Task: estimate the r2SCAN result for CsBaErO3 (Cmcm).
Answer: mh* (∥ c) 1.7 m_0, hole effective mass along the a axis 2.2 m_0 and mh* along b 7.8 m_0

Q: What does r2SCAN+rVV10 give for C12H19NO2 (Cc)?
A: The mh* (∥ c) is 3.1 m_0, the hole effective mass along a* is 16 m_0 and the mh* along b is 48 m_0.

Task: estimate the r2SCAN+rVV10 result for Tl3Sc3PaS8 (R-3m).
Answer: ab-plane hole mass 19 m_0 and mh* (∥ c) 14 m_0

Q: What does r2SCAN give for TlO(OH) (Pmn21)?
A: The mh* (∥ c) is 1.9 m_0, the hole effective mass along the a axis is 2.2 m_0 and the mh* along b is 3.4 m_0.

Task: estimate the r2SCAN+rVV10 result for Ga₂NaBr₃ (I4/mmm).
Answer: ab-plane hole mass 0.29 m_0 and mh* (∥ c) 34 m_0

Task: estimate the r2SCAN result for TaLiN₂ (C2/c).
Answer: effective hole mass along a direction tilted 2° from the c axis 0.73 m_0, mh* along b 0.88 m_0 and effective mass of holes at 2° to the bc-plane normal 1.3 m_0

Task: estimate the r2SCAN+rVV10 result for Pt₂FrSe₃ (R3̄m).
Answer: ab-plane hole mass 1.6 m_0 and mh* (∥ c) 3.3 m_0

Task: estimate the r2SCAN result for Zn₄CsSbO₇ (P6₃mc).
Answer: ab-plane hole mass 2.5 m_0 and mh* (∥ c) 10 m_0

Task: estimate the r2SCAN result for alpha-SrSiO₃ (C2/c).
Answer: hole effective mass mh* at 2° from the (001) normal 4.0 m_0, m* of holes at 2° from the a-axis 20 m_0 and mh* along b 22 m_0

Task: estimate the r2SCAN+rVV10 result for Cd₂KCs₃Br₈ (P3̄m1).
Answer: ab-plane hole mass 2.4 m_0 and mh* (∥ c) 13 m_0

Task: estimate the r2SCAN+rVV10 result for Fr2CeAg2Te4 (C2/m).
Answer: mh* along b 0.40 m_0 and hole effective mass along the a axis 3.5 m_0

Q: What does r2SCAN give for OsSr₂O₆ (P2₁/c)?
A: The mh* along b is 7.9 m_0 and the effective hole mass along a direction tilted 4° from the c axis is 11 m_0.

Task: estimate the r2SCAN result for HgKAsO₄ (I4̄).
Answer: ab-plane hole mass 10 m_0 and mh* (∥ c) 14 m_0

Q: What does r2SCAN give for KAsH₂ (Pmmn)?
A: The mh* along b is 0.33 m_0, the mh* (∥ c) is 1.3 m_0 and the hole effective mass along the a axis is 2.8 m_0.

Task: estimate the r2SCAN+rVV10 result for MnBaCsS₄ (P2₁/m).
Answer: m* of holes at 7° from the a-axis 1.1 m_0, mh* along b 1.8 m_0 and hole effective mass mh* at 7° from the (001) normal 3.8 m_0

Q: What does r2SCAN give for K2Bi(CO3)(PO4) (P21/m)?
A: The mh* along b is 0.52 m_0 and the hole effective mass along the a axis is 11 m_0.

Q: What does r2SCAN+U give for MoScBa₂O₆ (P4₂/mnm)?
A: The ab-plane hole mass is 7.2 m_0 and the mh* (∥ c) is 1.3 m_0.

Q: What does r2SCAN+rVV10 give for C14H12N2O (P-1)?
A: The mh* at 5° from [111] is 5.2 m_0, the mh* at 18° from [11̄1̄] is 14 m_0 and the mh* at 9° from [011̄] is 34 m_0.

Q: What does r2SCAN+U give for CoNiLiF₆ (P4₂nm)?
A: The ab-plane hole mass is 9.6 m_0 and the mh* (∥ c) is 10 m_0.

Q: What does r2SCAN+rVV10 give for ReCs₂IBr₅ (I4mm)?
A: The ab-plane hole mass is 2.3 m_0 and the mh* (∥ c) is 6.8 m_0.

Task: estimate the r2SCAN+rVV10 result for SrKP (Pnma).
Answer: mh* along b 4.7 m_0, hole effective mass along the a axis 6.1 m_0 and mh* (∥ c) 7.6 m_0

Q: What does r2SCAN+U give for NiP₃O₉ (Pbcm)?
A: The hole effective mass along the a axis is 3.1 m_0, the mh* (∥ c) is 3.2 m_0 and the mh* along b is 41 m_0.

Q: What does r2SCAN+U+rVV10 give for Co₂TlCsBr₈ (P1̄)?
A: The mh* at 2° from [110] is 2.7 m_0, the mh* at 15° from [11̄0] is 3.9 m_0 and the hole effective mass mh* at 15° from the (001) normal is 9.6 m_0.

Q: What does r2SCAN give for V₃Cd₄KO₁₂ (Cc)?
A: The m* of holes at 2° from the a-axis is 2.9 m_0, the hole effective mass mh* at 2° from the (001) normal is 4.1 m_0 and the mh* along b is 6.5 m_0.